Simulation summary

With r²SCAN, we obtain for orthorhombic Ga3Ag2Y2 [Cmcm] a states at the Fermi level of 0.62 per eV per atom.